monoclinic Cd8Se3Te5 (space group Cm), neutral vacancy on the Cd sublattice (site 4 of 5), supercell size: 32 atoms by r2SCAN meta-GGA -> mean outward shift of the defect site's first shell of neighbours -0.196 Å, largest shift of a host atom 0.261 Å
trigonal K3Nb2BiO9 (space group P-3m1), neutral vacancy on the K sublattice (site 2 of 2), supercell size: 30 atoms by r2SCAN meta-GGA -> mean outward shift of the defect site's first shell of neighbours 0.015 Å, largest shift of a host atom 0.123 Å
Ni2Sn3 (space group P63/mmc), neutral Sn vacancy (10-fold site), 30-atom cell by r2SCAN meta-GGA -> mean outward shift of the defect site's first shell of neighbours -0.060 Å, largest shift of a host atom 0.232 Å
orthorhombic ScAgPtO4 (space group Imma), neutral vacancy on the O sublattice (next to 1 Ag, 2 Pt and 1 Sc), supercell size: 28 atoms by r2SCAN meta-GGA -> mean outward shift of the defect site's first shell of neighbours -0.267 Å, largest shift of a host atom 1.078 Å
trigonal Mo2V2S7Te (space group P3m1), neutral vacancy on the Mo sublattice (6-fold site), supercell size: 36 atoms by r2SCAN+D3(BJ) -> mean outward shift of the defect site's first shell of neighbours 0.026 Å, largest shift of a host atom 0.335 Å
Sr2TlInI6 (space group R3), neutral Sr vacancy (site 1 of 2), 30-atom cell by HSE06 hybrid DFT -> mean outward shift of the defect site's first shell of neighbours 0.232 Å, largest shift of a host atom 0.860 Å
monoclinic Ge4Si11C (space group Cm), neutral vacancy on the Si sublattice (site 4 of 11), supercell size: 32 atoms by DFT (PBEsol) -> mean outward shift of the defect site's first shell of neighbours -0.296 Å, largest shift of a host atom 0.540 Å
tetragonal LaRh2P2 (space group P4/nmm), neutral vacancy on the Rh sublattice (5-fold site), supercell size: 40 atoms by r2SCAN meta-GGA -> mean outward shift of the defect site's first shell of neighbours 0.043 Å, largest shift of a host atom 0.166 Å